Computed values

formula  symmetry  method  density of states within about 0.4 eV of the Fermi level [states/eV per atom]
Hf4PbGeAs6  I-42m  rev-vdW-DF2  0.398